Computed values

Calculations on orthorhombic dinickel silicide (Ni2Si) (Fmmm) with DFT (PBEsol) yield a density of states within about 0.4 eV of the Fermi level of 0.474 states/eV per atom.

With DFT (PBE), we obtain for P substituting for C (next to 2 Hf and 4 Zr) in HfZrC2 (P4/mmm) (1 in 16) a density of states within about 0.4 eV of the Fermi level of 0.164 states/eV per atom.

Calculations on cubic GaAl7 (Fm-3m) with r2SCAN meta-GGA yield a density of states within about 0.4 eV of the Fermi level of 0.367 states/eV per atom and an energy of mixing from Al and Ga in the Fm-3m structure of 9.579 meV/atom.

With DFT (PBE), we obtain for Mn substituting for Ni in Co3NiAl4 (Im-3m) (1 in 4) a density of states within about 0.4 eV of the Fermi level of 0.573 states/eV per atom, a spin polarisation near the Fermi level of 12.66 %, a net spin moment of the cell of 1.928 μB and a largest spin moment on one atom of 0.268 μB.

Calculations on D03 triiron silicide with DFT-LDA yield a density of states within about 0.4 eV of the Fermi level of 0.978 states/eV per atom and a largest spin moment on one atom of 2.281 μB. Experiment gives Fe3Si (Fm-3m) an ordered moment of 2.15 μB (Cu2MnAl type, for Fe, Fe II site).

With r2SCAN+rVV10, we obtain for a substitutional P impurity at the Te site (P_{Te}) (site 3 of 8) in monoclinic Mo3ZrTe8 (Pm) (1 out of 16) a density of states within about 0.4 eV of the Fermi level of 0.502 states/eV per atom.

Calculations on a neutral Sc vacancy in ScCu2N2I (P-6m2) (24-atom cell) with rev-vdW-DF2 (remark: doubtful: a reported test of magnetic order or of stability may not show what is said of it) yield a density of states within about 0.4 eV of the Fermi level of 0.548 states/eV per atom.

Calculations on cubic indium (In) (Fm-3m) with DFT (PBE) yield a density of states within about 0.4 eV of the Fermi level of 0.444 states/eV per atom.